First-principles data

compound & space group & system & functional & result \\
\hline
NbMoC2 & No. 189 & - & HSE06 & longitudinal wave velocity of the polycrystalline aggregate 8.231 km s⁻¹; transverse elastic wave velocity in the polycrystal 4.483 km s⁻¹; Debye temperature from elastic constants 675.1 K \\
Zr3Pd2Al & No. 123 & Y on the Zr site (YZr) (next to 4 Al, 4 Pd and 4 Zr), 1 in 12 & r2SCAN & ΔE_sub 0.23 eV \\
TiGeO4(100) surface & No. 119 & 3.7 Å film & LDA & ionization potential 8.38 eV \\
Ti2MnIn & No. 123 & Tl on the In site (TlIn), 1 in 8 & r2SCAN & ΔE_sub 0.70 eV \\